Calculations on Ni2PtHfSi4 [Pm] with PBEsol yield a mean distance from the Hf site to its 13 nearest neighbours of 2.927 Å.